At the r²SCAN level, Nb2 O6 Pd1 [C2/c, no. 15] (T/K = 300) shows a percentage ratio of third-order to harmonic forces under classical thermal sampling of 15, a four-phonon share of heat-carrying phonon scattering in per cent of 5 and a wave-like tunneling share of κL in percent of 7.

According to r²SCAN+U, erbium cobaltite [Pnma, no. 62] (T/K = 300) has a percentage ratio of third-order to harmonic forces under classical thermal sampling of 14, a four-phonon share of heat-carrying phonon scattering in per cent of 5 and a wave-like tunneling share of κL in percent of 3.

According to r²SCAN, brownmillerite Sr₂ScGaO₅ (T/K = 600) has a percentage ratio of third-order to harmonic forces under classical thermal sampling of 24, a four-phonon share of heat-carrying phonon scattering in per cent of 17 and a wave-like tunneling share of κL in percent of 39.

At the r²SCAN level, Ca2 Hf1 O4 [Pbam, no. 55] (T/K = 600) shows a percentage ratio of third-order to harmonic forces under classical thermal sampling of 22, a four-phonon share of heat-carrying phonon scattering in per cent of 10 and a wave-like tunneling share of κL in percent of 13.

According to r²SCAN+rVV10, Cd3 Mg1 Te4 [P4̄3m, no. 215] (T/K = 300) has a percentage ratio of third-order to harmonic forces under classical thermal sampling of 23, a four-phonon share of heat-carrying phonon scattering in per cent of 30 and a wave-like tunneling share of κL in percent of 2.

According to r²SCAN, Mg2 O6 Sb1 V1 [R3, no. 146] (T/K = 600) has a percentage ratio of third-order to harmonic forces under classical thermal sampling of 21, a four-phonon share of heat-carrying phonon scattering in per cent of 6 and a wave-like tunneling share of κL in percent of 12.

At the r²SCAN+rVV10 level, SrMnGe [P4/nmm] (at 300 K) shows a percentage ratio of third-order to harmonic forces under classical thermal sampling of 18, a four-phonon share of heat-carrying phonon scattering in per cent of 8 and a wave-like tunneling share of κL in percent of 1.

At the r²SCAN+rVV10 level, Ba1 Sr4 Te5 [I4/mmm, no. 139] (T/K = 300) shows a percentage ratio of third-order to harmonic forces under classical thermal sampling of 20, a four-phonon share of heat-carrying phonon scattering in per cent of 15 and a wave-like tunneling share of κL in percent of 3.

At the r²SCAN+rVV10 level, ZnAl2Te4 [I-4] (at 600 K) shows a percentage ratio of third-order to harmonic forces under classical thermal sampling of 26, a four-phonon share of heat-carrying phonon scattering in per cent of 15 and a wave-like tunneling share of κL in percent of 2.

At the r²SCAN level, HfTiO4 [P1] (at 600 K) shows a percentage ratio of third-order to harmonic forces under classical thermal sampling of 20, a four-phonon share of heat-carrying phonon scattering in per cent of 7 and a wave-like tunneling share of κL in percent of 40.

At the r²SCAN+U level, Cr2 O6 Sn1 Sr1 [R3, no. 146] (T/K = 600) shows a percentage ratio of third-order to harmonic forces under classical thermal sampling of 20, a four-phonon share of heat-carrying phonon scattering in per cent of 8 and a wave-like tunneling share of κL in percent of 8.

At the r²SCAN level, Cl2 O7 Pr2 Ta2 [C2/m, no. 12] (T/K = 300) shows a percentage ratio of third-order to harmonic forces under classical thermal sampling of 13, a four-phonon share of heat-carrying phonon scattering in per cent of 5 and a wave-like tunneling share of κL in percent of 5.

At the r²SCAN+rVV10 level, aluminum selenide [Imm2, no. 44] (T/K = 600) shows a percentage ratio of third-order to harmonic forces under classical thermal sampling of 24, a four-phonon share of heat-carrying phonon scattering in per cent of 21 and a wave-like tunneling share of κL in percent of 2.

At the r²SCAN+rVV10 level, Ga2TeS2 [I41md] (at 600 K) shows a percentage ratio of third-order to harmonic forces under classical thermal sampling of 25, a four-phonon share of heat-carrying phonon scattering in per cent of 17 and a wave-like tunneling share of κL in percent of 5.

According to r²SCAN+rVV10, Ga2 Si1 Te1 [I4̄2d, no. 122] (T/K = 600) has a percentage ratio of third-order to harmonic forces under classical thermal sampling of 25, a four-phonon share of heat-carrying phonon scattering in per cent of 18 and a wave-like tunneling share of κL in percent of 2.

At the r²SCAN+U level, Ni(VO)2(PO4)2 [P21/c] (at 600 K) shows a percentage ratio of third-order to harmonic forces under classical thermal sampling of 19, a four-phonon share of heat-carrying phonon scattering in per cent of 16 and a wave-like tunneling share of κL in percent of 23.